Calculated properties

formula	symmetry	functional	reflectivity (450 nm) [%]	reflectivity (550 nm) [%]	reflectivity (633 nm) [%]	reflectivity (650 nm) [%]
Cu3SbS2	#12	r2SCAN	33	37	40	41
PtCu6Au5	#71	r2SCAN	54	63	68	69